Computed values

Crystal; Symmetry; System; Functional; Remark; Result
monoclinic HfO2; P21/c; C on O's site next to a vacancy of O, on the O site with 4 Hf neighbours at a mean 2.20 Å and the O site with 3 Hf neighbours at a mean 2.08 Å, net spin 1 μB at charge +1 and 0 μB at charge 0; HISS; "one charge is never the lowest (negative U); such values missed their lab check"; "relaxation energy (charge +1, from the geometry of charge 0) 1.08 eV; Huang Rhys factor (charge +1, from the geometry of charge 0) 34; effective phonon energy (charge +1, along the +1/0 configuration coordinate) 26 meV; relaxation energy (charge 0, from the geometry of charge +1) 1.13 eV; Huang Rhys factor (charge 0, from the geometry of charge +1) 33; effective phonon energy (charge 0, along the +1/0 configuration coordinate) 28 meV"
hydroxylated α-cristobalite SiO2(101) (single silanols, 4.9 OH/nm²); -; "band of the C-C stretch of CH3 bonded to C (the lower in wavenumber of 2 such; one mode per cell) at the reacting site after the step O-H* + Ru(EtCp)(dmpd) → O-Ru(dmpd)* + EtCpH (dmpd = 2,4-dimethylpentadienyl), 1.6 nm² per periodic cell"; rev-vdW-DF2; "not checked against measurements; the product may have lower forms"; infrared intensity (per cell, field normal to the surface) 0.3 km/mol